Calculated properties

When the band of the bend of OH bonded to Si (mixed with the motion of the slab's own bonds; Si-O stretch of OH bonded to Si; 2 modes per cell) at the reacting site before the step O-HfCl3* + H2O → O-HfCl2(OH)* + HCl (earlier: HfCl4 binds at O-H and loses Cl as HCl) on α-cristobalite SiO2(101) slab bearing 4.9 single silanols (≡Si-OH) per square nanometer of surface (1.6 nm² supercell) is calculated with GGA-PBEsol (remark: not checked against measurements; less sure, as it couples to atoms that were held), the infrared band strength per cell for out-of-plane polarisation is 120 km/mol.
When dissociation of hexafluoroacetylacetonate from BCl2(hfac) in the gas phase (hfac: hexafluoroacetylacetonato) is calculated with B2GP-PLYP-D3(BJ)//ωB97X-D3(BJ) (remark: not checked against measurements), the D_0 is 5.58 eV.
We ran rev-vdW-DF2//r2SCAN+rVV10 on Ge(111):H, one H on each top Ge atom, after substituting Cl for 2.4 H per nm² (surface unit cell of 1.25 nm²) (remark: r2SCAN+rVV10 missed its lab check on level shifts) and found that its surface-modification-induced change in vacuum level relative to the electrostatic potential at the slab center is 0.81 eV.
When an O atom (bonded to 2 In and 1 Ga; 2.80 Å from the defect) at an O vacancy (charge +2; the missing O was bonded to 4 In; nearest metals In at 2.3 Å, In at 2.5 Å, In at 2.6 Å, Zn at 3.2 Å and In at 3.4 Å) in amorphous multicomponent oxide with In, Ga and Zn cations in a mole ratio of 4:2:3 is calculated with r²SCAN (remark: such values missed their lab check; a learned potential made the glass), the ¹⁷O quadrupolar coupling constant C_Q is 3.11 MHz and the electric-field-gradient (EFG) asymmetry η is 0.07.
We ran G0W0@ωB97X-D3(BJ)//ωB97X-D3(BJ) on gaseous MoPhF5 (name: pentafluoro(phenyl)molybdenum) (remark: not checked against measurements) and found that its binding energy of occupied level 19 counted down from the HOMO, degenerate levels counted once is 20.2 eV, its binding energy of occupied level 20 counted down from the HOMO, degenerate levels counted once is 24.2 eV, its binding energy of occupied level 21 counted down from the HOMO, degenerate levels counted once is 27.0 eV, its binding energy of occupied level 22 counted down from the HOMO, degenerate levels counted once is 35.9 eV and its binding energy of occupied level 23 counted down from the HOMO, degenerate levels counted once is 36.6 eV.
When a single extra Co atom in B- and P-containing silicate glass (BPSG) with 3 B and 2 P per 14 Si (net charge +1, mean of the cells) is calculated with DD-PBE0 on r2SCAN geometries (remark: not checked against measurements; the glass is a bond-switching model), the overall barrier to travel 10 Å from the most stable position is 1.85 eV.
When an In atom (neighbours O at 2.08, 2.10 and 2.11 Å; H at 1.77 and 2.19 Å; nearest metal Ga at 3.19 Å; 1.77 Å from the defect) at an O vacancy holding two H (charge 0; as two H on metals; the missing O was bonded to 1 In and 2 Ga; nearest metals In at 1.9 Å, Ga at 2.0 Å, Ga at 2.5 Å, Ga at 3.2 Å and Ga at 3.6 Å) in amorphous multicomponent oxide with In, Ga and Zn cations in a mole ratio of 2:3:1 is calculated with r²SCAN (remark: such values missed their lab check, which had only other elements; a learned potential made the glass; includes a lasting rearrangement of the glass), the indium-115 quadrupolar coupling C_Q is -259 MHz and the electric-field-gradient (EFG) asymmetry η is 0.32.
When a Zn atom (bonded to 4 O at 1.89 to 2.05 Å) in amorphous In-Zn oxide (In:Zn = 1:1) (defect-free, quenched sample 5) is calculated with HSE06 on r2SCAN geometries (remark: such values missed their lab check; a learned potential made the glass; the sign means little, as η is near 1), the ⁶⁷Zn C_Q is -21.4 MHz.
We ran ωB97M-V//r2SCAN+rVV10 on the etch step (*N)2(*NH)Si(NH2) + HF(g) + MeOH(g) → (*N)2(*NH)SiF + CH3OH(g) + NH3(g) (HF replacing NH2, with MeOH as the proton's relay) on β-Si3N4 (0001) slab with 6.0 surface NH2 and 6.0 surface NH per square nanometer (surface unit cell of 1.50 nm²) (remark: not checked against measurements; a proton is already shared or passed in the adsorbed state; other bonds change too) and found that its coadsorption energy of the two molecules before reaction (negative = bound) is -1.29 eV.
When the reaction Si-O + HCl → Si-Cl + H-O of one molecule with one Si-O bond in HfSiO4 glass (one 1.57 Å Si–O bond chosen for a low transition state, attacked Si bonded to 4 O, leaving O bonded to 1 Si and 1 Hf at 163° to the bond, in the product) is calculated with r2SCAN+rVV10 (remark: a learned potential made the glass; other bonds change too; the molecule splits at another bond first; the attacked bond doesn't fully break), the internuclear distance r between the attacked silicon and the leaving oxygen is 1.72 Å, the separation between the Si under attack and the incoming molecule's Cl is 2.15 Å, the distance between the attacking molecule's chlorine and the transferring hydrogen is 3.65 Å and the d(O_leaving–H_transferred) is 0.99 Å.
When V_P near the interface of an Al2O3 layer on the In-terminated InP(001) surface (d = 8.0 Å from interface 1 on the InP side, upper InP (001) face with cation termination contacting Al2O3, 4×In coordination) is calculated with HSE (remark: one site in one model; a metastable level; this method missed its lab check; includes rebonding), the ε_vert(+1→0) − E_VBM(InP) is 1.65 eV, the energy gained by relaxing the defect in charge state 0 from the geometry of charge state +1 is 0.53 eV, the ε_vert(0→+1) − E_VBM(InP) is 0.78 eV, the energy gained by relaxing the defect in charge state +1 from the geometry of charge state 0 is 0.34 eV and the offset ΔQ of the potential energy minima in the configuration coordinate diagram, +1/0 is 13.5 amu^½ Å.
When the reaction AlH3(N(CH3)3)* → AlH3* + N(CH3)3* on Ir(111) precovered with 3.1 acac per nm² (1.61 nm² cell, acac: acetylacetonate) is calculated with harmonic transition-state theory on optB88-vdW//rev-vdW-DF2 (remark: the same calculation in rev-vdW-DF2 missed its lab check on clean surfaces' barriers; the layer has a lower arrangement that the search missed; the barrier may be far too high, as the path may not begin at the reactant's lowest pose; the layer rearranges into a higher form than its reference, and a lower one may exist; the search may have missed a lower arrangement of the layer; any barrier to entering the layer is left out; only an estimate, as no saddle converged; may be too fast, as any rise to the separated fragments isn't counted), the log10(sr) at 300 °C, with sr the reactive sticking coefficient without blocking by the layer is 0.0.